Calculated properties

When the initial uptake of MoO2Cl2 with no inhibitor on θ-TaN(0001), with a full layer of NH in the places of the next N versus amorphous HfO2 with 6.7 OH per nm² (precursor pressure at the surface 10 Pa) is calculated with transition-state theory on rev-vdW-DF2//r2SCAN+rVV10 (no better than guessing on published processes) (remark: this method missed its lab check on sticking probabilities; first steps on ideal surfaces, not a film's selectivity; one patch of a glass that a learned potential made; this approach missed its lab check on selectivity), the log10 relative uptake rate of TaN with a NH adlayer with respect to HfO2 at 250 °C is -7.8, the log10 relative uptake rate of TaN with a NH adlayer with respect to HfO2 at 400 °C is -7.0 and the log10 relative uptake rate of TaN with a NH adlayer with respect to HfO2 at 550 °C is -6.1.